First-principles data

Calculations on B6 Mg2 Ti1 (space group P6/mmm, hexagonal) with r2SCAN meta-GGA yield a density ρ of 3.23 g/cm³, a signed distance to the hull of all other phases (positive above) of 5 meV/atom, an atomization energy per atom of 5.52 eV atom⁻¹ and a total DOS at the Fermi energy of 0.15 per eV per atom.
Calculations on K10Ge(PO4)4 (space group P1) with r2SCAN meta-GGA yield a density ρ of 2.67 g/cm³, a signed distance to the hull of all other phases (positive above) of 14 meV/atom and an atomization energy per atom of 4.64 eV atom⁻¹.
Calculations on K4(O2)Cl2 (space group I4/mmm) with r2SCAN+rVV10 yield a density ρ of 2.06 g/cm³, a signed distance to the hull of all other phases (positive above) of 57 meV/atom and an atomization energy per atom of 3.20 eV atom⁻¹.
With r2SCAN meta-GGA, we obtain for Mg3 Ru1 Y2 (space group P4/mmm, tetragonal) a density ρ of 4.11 g/cm³, a signed distance to the hull of all other phases (positive above) of 2 meV/atom, an atomization energy per atom of 3.49 eV atom⁻¹ and a total DOS at the Fermi energy of 0.44 per eV per atom.
Calculations on Co1 Fe3 O16 Rh8 (space group Cm, monoclinic) with r2SCAN+U yield a density ρ of 6.90 g/cm³ and a signed distance to the hull of all other phases (positive above) of 34 meV/atom.
Calculations on Co2 Te4 Zn1 (space group Fd-3m, cubic) with r2SCAN meta-GGA yield a density ρ of 7.12 g/cm³, a signed distance to the hull of all other phases (positive above) of 71 meV/atom, an atomization energy per atom of 3.05 eV atom⁻¹ and a total DOS at the Fermi energy of 0.26 per eV per atom.
Calculations on Al2 As4 Mg1 Sn1 (space group I-4, tetragonal) with r2SCAN+rVV10 yield a density ρ of 4.15 g/cm³, a signed distance to the hull of all other phases (positive above) of 11 meV/atom and an atomization energy per atom of 3.62 eV atom⁻¹.
With r2SCAN meta-GGA, we obtain for Pt3 Rh1 W2 (space group Cm, monoclinic) a density ρ of 19.54 g/cm³, a signed distance to the hull of all other phases (positive above) of 5 meV/atom, an atomization energy per atom of 6.74 eV atom⁻¹ and a total DOS at the Fermi energy of 0.48 per eV per atom.
With r2SCAN meta-GGA, we obtain for C3 Ca1 N6 Na4 (space group Im-3m, cubic) a density ρ of 2.25 g/cm³, a signed distance to the hull of all other phases (positive above) of -21 meV/atom and an atomization energy per atom of 4.87 eV atom⁻¹.
With r2SCAN meta-GGA, we obtain for Be3 Mg1 O4 (space group P63mc, hexagonal) a density ρ of 3.00 g/cm³ and an atomization energy per atom of 5.93 eV atom⁻¹.
Calculations on Ag1 Au3 Cs3 (space group Cmcm, orthorhombic) with r2SCAN+rVV10 yield a density ρ of 7.86 g/cm³, a signed distance to the hull of all other phases (positive above) of 44 meV/atom, an atomization energy per atom of 2.64 eV atom⁻¹ and a total DOS at the Fermi energy of 0.23 per eV per atom.
Calculations on Al1 Bi1 Se4 Zn1 (space group P4/nnc, tetragonal) with r2SCAN+rVV10 yield a density ρ of 5.90 g/cm³, a signed distance to the hull of all other phases (positive above) of 96 meV/atom and an atomization energy per atom of 3.35 eV atom⁻¹.
With r2SCAN meta-GGA, we obtain for Al6 Pd2 Pt1 (space group Immm, orthorhombic) a density ρ of 6.14 g/cm³, a signed distance to the hull of all other phases (positive above) of 30 meV/atom, an atomization energy per atom of 4.68 eV atom⁻¹ and a total DOS at the Fermi energy of 0.36 per eV per atom.
With r2SCAN meta-GGA, we obtain for HfReC2 (space group P63/mmc) a density ρ of 14.58 g/cm³, an atomization energy per atom of 7.50 eV atom⁻¹ and a total DOS at the Fermi energy of 0.503 per eV per atom.
With r2SCAN meta-GGA, we obtain for Cd1 O2 (space group Pnnm, orthorhombic) a density ρ of 6.30 g/cm³, a signed distance to the hull of all other phases (positive above) of 194 meV/atom and an atomization energy per atom of 2.90 eV atom⁻¹.
With DFT (PBEsol), we obtain for Cd1 Dy2 Ge2 (space group P4/mbm, tetragonal) a density ρ of 9.03 g/cm³ and a total DOS at the Fermi energy of 0.32 per eV per atom.